First-principles data

* Cu in Fm-3m, Ag_Cu–Cl_Cu defect pair, periodic simulation cell of 108 sites: DFT (r2SCAN) (remark: this method missed its lab check on indium's pairs in Cu and Ag) binding energy (of the most stable configuration found, positive if they attract) 0.117 eV